Computed values

When Nb2WTiO8 [Cmmm] is calculated with PBEsol, the near-Fermi-level density of states (DOS, window half-width ≈ 0.4 eV) is 0.483 states/eV per atom, the Voigt–Reuss–Hill shear modulus is 102.2 GPa, the Young's modulus (Voigt–Reuss–Hill average) is 270.7 GPa, the Poisson's ratio (Voigt–Reuss–Hill average) is 0.324, the isotropic aggregate V_P is 7.636 km/s and the S-wave velocity of the polycrystalline material is 3.896 km/s.
When Co6Mn5Ni [Cmmm] is calculated with MEAM (force field), the mean atomic volume is 11 Å³/atom.
When AgCuGa4Ni6 [I4/mmm] is calculated with r2SCAN, the mean atomic volume is 12 Å³/atom.
We ran MACE-MPA-0 (machine-learned potential) on Cs2LiCrH6 [P-3m1] and found that its elastic stiffness c44 is 7.33 GPa, its Poisson's ratio (Voigt–Reuss–Hill average) is 0.321, its isotropic aggregate V_P is 2.850 km/s, its S-wave velocity of the polycrystalline material is 1.464 km/s and its Debye temperature from elastic wave velocities is 189.8 K.